Calculated properties

According to PET-OMAD-S (machine-learned potential), Ti₄CN₃ in P4/mmm, no. 123 (under uniaxial strain of -2% in the [001] direction) has a ΔE vs. the undeformed cell of 6.700 meV per atom and a uniaxial stress (tension positive) of -11.90 GPa. At the SCAN level, PbGdV₂O₅ in P4/mmm, no. 123 shows an average DOS within approximately ±0.2 eV of the Fermi level of 0.503 states/eV per atom, a degree of spin polarisation around EF of 80.59 % and a largest single-site spin moment (m_max) of 6.843 μ_B. At the DFT (PBEsol) level, L12 FeNi3 in Pm-3m shows a mass density of 9.079 g/cm³, an average distance from each atom to its closest neighbor of 2.466 Å, a cell parameter a of 3.488 Å and a mean distance between the iron site and the 12 closest atoms of 2.466 Å. Measurements on FeNi3 (Pm-3m) find a = 3.54 Å (L1_2). At the DFT (PBE) level, AuAgSc₂ in Fm-3m, no. 225 shows a formation energy from the elements of -0.56 eV per atom.